Calculated properties

| formula | space group | system | theory | remark | specific surface energy [J/m2] |
|---|---|---|---|---|---|
| NbCu2 | P63/mmc | (10-10) surface, 12.5 Å film | BEEF-vdW | doubtful: it includes the strain energy of another functional's geometry | 1.86 |
| YRh2Zn4 | P42/mnm | (100) surface, 14.7 Å film | PET-MAD-S 1.6 (machine-learned potential) | - | 1.69 |